Computed values

Sc2HfN3 in P-3m1, P dopant on a N site (P_{N}) (next to 3 Hf and 3 Sc), 1 in 12 by PBEsol → substitution energy 3.6 eV
Pt3Ag in P-6m2, Au dopant on an Ag site (Au_{Ag}), 1 in 9 by rev-vdW-DF2 (remark: doubtful: it includes the strain energy of another functional's geometry) → substitution energy 0.0 eV
3R-silver gallium oxide, Fe dopant on a Ga site (Fe_{Ga}), 1 in 13 by r2SCAN+rVV10 → substitution energy 1.4 eV
HfZr3N2 in Cmmm, Mo substituting for Hf, 1 in 4 by PBEsol → substitution energy 1.4 eV
ZrAu in P4/mmm, Li substituting for Au, 1 in 16 by HSE06 → substitution energy 1.1 eV
HfGe2SiO8 in C2/m, Sb dopant on a Ge site (Sb_{Ge}), 1 in 4 by optB86b-vdW (remark: doubtful: it includes the strain energy of another functional's geometry) → substitution energy 2.5 eV
zircon-type lutetium orthovanadate in I41/amd, W dopant on a Lu site (W_{Lu}), 1 in 6 by HSE06 → substitution energy 7.5 eV
AgCuSb in P4/nmm, Si dopant on a Sb site (Si_{Sb}), 1 in 8 by r2SCAN+SOC (remark: doubtful: it includes the strain energy of another functional's geometry) → substitution energy 0.6 eV
L12 Fe3Ge, Bi dopant on a Ge site (Bi_{Ge}), 1 in 8 by MS-B86bl (remark: doubtful: it includes the strain energy of another functional's geometry) → substitution energy 2.8 eV
Hf4CuSi in P4/mcc, Y substituting for Hf, 1 in 16 by r2SCAN → substitution energy 0.8 eV
Cs4Re6Se13 in C2/c, Os dopant on a Re site (Os_{Re}) (site 2 of 3), 1 in 12 by SCAN (remark: doubtful: it includes the strain energy of another functional's geometry) → substitution energy 1.2 eV
Cu2SiSe3 in Imm2, Cl dopant on a Se site (Cl_{Se}) (next to 3 Cu and 1 Si), 1 in 15 by PBEsol → substitution energy 0.4 eV
Mn2Cr3GaS8 in R-3m, Fe dopant on a Mn site (Fe_{Mn}), 1 in 4 by MACE-MPA-0 (machine-learned potential) → substitution energy 1.0 eV
La5Ru2Au in Fmmm, Ni dopant on a Ru site (Ni_{Ru}), 1 in 8 by OFR2 (remark: doubtful: it includes the strain energy of another functional's geometry) → substitution energy 0.2 eV
Ca2RuNiGe2 in P-4m2, Ir dopant on a Ru site (Ir_{Ru}), 1 in 4 by PBEsol → substitution energy -0.3 eV
Al6N3P2As in Pm, Sn dopant on an As site (Sn_{As}), 1 in 4 by LDA (remark: doubtful: it includes the strain energy of another functional's geometry) → substitution energy 2.1 eV